[r2SCAN meta-GGA] Mg3ZnO4 in Cm: valence band edge slope dE_v/dT at 300 K with fixed lattice parameters = 0.31 meV/K, VBM ZPR (fixed lattice) = 282 meV, fixed-lattice ΔE_VBM(300 K) = 337 meV
[r2SCAN meta-GGA] sodalite-type Cd4Al6O12Te: slope of the CB edge energy vs. temperature at T = 300 K in a fixed cell = -0.27 meV/K, CBM ZPR (fixed lattice) = -115 meV, phonon-induced CBM shift at T = 300 K in a fixed cell = -167 meV
[r2SCAN meta-GGA] Cu3PSe4 in Pmn21: valence band edge slope dE_v/dT at 300 K with fixed lattice parameters = -0.09 meV/K, VBM ZPR (fixed lattice) = 1 meV, fixed-lattice ΔE_VBM(300 K) = -25 meV
[r2SCAN meta-GGA] cubic ceria: slope of the CB edge energy vs. temperature at T = 300 K in a fixed cell = -0.17 meV/K, CBM ZPR (fixed lattice) = -211 meV, phonon-induced CBM shift at T = 300 K in a fixed cell = -230 meV
[r2SCAN meta-GGA] Ca2TiO4 in Pnma: slope of the CB edge energy vs. temperature at T = 300 K in a fixed cell = -0.31 meV/K, CBM ZPR (fixed lattice) = -234 meV, phonon-induced CBM shift at T = 300 K in a fixed cell = -280 meV
[r2SCAN meta-GGA] In3AlSb4 in I-42m: slope of the CB edge energy vs. temperature at T = 300 K in a fixed cell = -0.08 meV/K, CBM ZPR (fixed lattice) = -7 meV, phonon-induced CBM shift at T = 300 K in a fixed cell = -26 meV
[r2SCAN meta-GGA] chalcopyrite-type BeSiP2: valence band edge slope dE_v/dT at 300 K with fixed lattice parameters = 0.14 meV/K, VBM ZPR (fixed lattice) = 48 meV, fixed-lattice ΔE_VBM(300 K) = 72 meV
[r2SCAN meta-GGA] cubic RhPSe in P2_13: slope of the CB edge energy vs. temperature at T = 300 K in a fixed cell = -0.13 meV/K, CBM ZPR (fixed lattice) = -26 meV, phonon-induced CBM shift at T = 300 K in a fixed cell = -49 meV
[r2SCAN meta-GGA] paracostibite (cobalt antimony sulfide): valence band edge slope dE_v/dT at 300 K with fixed lattice parameters = 0.15 meV/K, VBM ZPR (fixed lattice) = 28 meV, fixed-lattice ΔE_VBM(300 K) = 56 meV
[r2SCAN meta-GGA] monoclinic niobium dioxide (NbO2) in P2_1/c: slope of the CB edge energy vs. temperature at T = 300 K in a fixed cell = 0.06 meV/K, CBM ZPR (fixed lattice) = -30 meV, phonon-induced CBM shift at T = 300 K in a fixed cell = -15 meV
[r2SCAN meta-GGA] 4H-zinc sulfide in P6_3mc: slope of the CB edge energy vs. temperature at T = 300 K in a fixed cell = -0.26 meV/K, CBM ZPR (fixed lattice) = -51 meV, phonon-induced CBM shift at T = 300 K in a fixed cell = -105 meV
[r2SCAN meta-GGA] orthorhombic RbAuTe in Pmma: valence band edge slope dE_v/dT at 300 K with fixed lattice parameters = 0.05 meV/K, VBM ZPR (fixed lattice) = 16 meV, fixed-lattice ΔE_VBM(300 K) = 26 meV
[r2SCAN meta-GGA] orthorhombic BaSi6N8 in Imm2: valence band edge slope dE_v/dT at 300 K with fixed lattice parameters = 0.29 meV/K, VBM ZPR (fixed lattice) = 213 meV, fixed-lattice ΔE_VBM(300 K) = 263 meV
[r2SCAN meta-GGA] 3R-copper gallium oxide: slope of the CB edge energy vs. temperature at T = 300 K in a fixed cell = -0.27 meV/K, CBM ZPR (fixed lattice) = -100 meV, phonon-induced CBM shift at T = 300 K in a fixed cell = -153 meV
[r2SCAN meta-GGA] wollastonite-type calcium metagermanate: valence band edge slope dE_v/dT at 300 K with fixed lattice parameters = 0.73 meV/K, VBM ZPR (fixed lattice) = 432 meV, fixed-lattice ΔE_VBM(300 K) = 562 meV
[r2SCAN meta-GGA] chalcopyrite cadmium silicon arsenide: slope of the CB edge energy vs. temperature at T = 300 K in a fixed cell = -0.13 meV/K, CBM ZPR (fixed lattice) = -20 meV, phonon-induced CBM shift at T = 300 K in a fixed cell = -47 meV
[r2SCAN meta-GGA] cubic IrSbTe in P2_13: slope of the CB edge energy vs. temperature at T = 300 K in a fixed cell = -0.14 meV/K, CBM ZPR (fixed lattice) = -20 meV, phonon-induced CBM shift at T = 300 K in a fixed cell = -49 meV
[r2SCAN meta-GGA] orthorhombic CsSm2CuSe4 in Cmcm: slope of the CB edge energy vs. temperature at T = 300 K in a fixed cell = -0.15 meV/K, CBM ZPR (fixed lattice) = -46 meV, phonon-induced CBM shift at T = 300 K in a fixed cell = -77 meV
[r2SCAN meta-GGA] trigonal Mo2TeS3 in P3m1: valence band edge slope dE_v/dT at 300 K with fixed lattice parameters = 0.01 meV/K, VBM ZPR (fixed lattice) = 8 meV, fixed-lattice ΔE_VBM(300 K) = 10 meV
[r2SCAN meta-GGA] orthorhombic SrSi2O5 in Cmce: valence band edge slope dE_v/dT at 300 K with fixed lattice parameters = 0.48 meV/K, VBM ZPR (fixed lattice) = 456 meV, fixed-lattice ΔE_VBM(300 K) = 537 meV
[r2SCAN meta-GGA] hexagonal zinc metatitanate: slope of the CB edge energy vs. temperature at T = 300 K in a fixed cell = -0.28 meV/K, CBM ZPR (fixed lattice) = -326 meV, phonon-induced CBM shift at T = 300 K in a fixed cell = -365 meV
[r2SCAN meta-GGA] Zn4SeS3 in P-43m: valence band edge slope dE_v/dT at 300 K with fixed lattice parameters = 0.15 meV/K, VBM ZPR (fixed lattice) = 48 meV, fixed-lattice ΔE_VBM(300 K) = 76 meV
[r2SCAN meta-GGA] orthorhombic yttrium fluoride: slope of the CB edge energy vs. temperature at T = 300 K in a fixed cell = -0.84 meV/K, CBM ZPR (fixed lattice) = -461 meV, phonon-induced CBM shift at T = 300 K in a fixed cell = -602 meV
[r2SCAN meta-GGA] orthorhombic calcium orthostannate (Ca2SnO4) in Pbam: valence band edge slope dE_v/dT at 300 K with fixed lattice parameters = 0.45 meV/K, VBM ZPR (fixed lattice) = 303 meV, fixed-lattice ΔE_VBM(300 K) = 374 meV